According to r2SCAN meta-GGA, KInSTe (space group Cc, monoclinic) has a hole effective mass mh* harmonically averaged over directions of 0.716 m_0.

According to HSE06 hybrid DFT, TiNi4Ga (space group C2/m, monoclinic) has an average volume per atom of 11.7 Å^3/atom.

According to r2SCAN+D3(BJ)-ATM, LuInSb2O8 (space group Cm) has an electron effective mass m* of 0.34 m_0.

According to AM05, IrPt3 (space group Pm-3m) (on the lattice of IrRh3) has a DOS within ~0.2 eV of EF of 1.292 states/eV per atom.